Computed values

Crystal	Case	Method	Remark	ΔW_sep per solute atom (Rice-Wang), solute on the Si3N4 fracture surface, negative for embrittlement [eV]
Ti substituting for Si at the coincidence interface of Si-terminated CoSi2(111) with β-Si3N4(0001)	one solute atom per 0.49 nm², matched at 4:1 surface cells, rotated by 0°, Si3N4 strained by -1.2% and -1.2%	RPBE	the same calculation in r2SCAN missed its lab check; an idealized interface, with no sites tried inside the Si3N4; the fracture surfaces are metastable; includes a transfer of charge that parted faces wouldn't have	0.39